First-principles data

HfTi2C2N (space group P-3m1)
functional: PET-OMAD-S (machine-learned potential)
B_0: 247 GPa